boron nitride (BN) (F-43m, No. 216), native nitrogen interstitial (N_i), charge 0, spin 1/2, about D2 symmetry, nucleus: B with 4 N at 1.54 to 1.58 Å, 2.5 Å from the atom with the most spin, mean of 4 alike
functional: DD-PBE0 on HSE06 geometries
a_iso(¹¹B): 0.57 MHz
¹¹B anisotropic hyperfine constant b (A∥ = a + 2b): 0.92 MHz
¹¹B quadrupolar coupling constant CQ: -0.26 MHz
Voronoi atomic spin population ρ: 0.000 electrons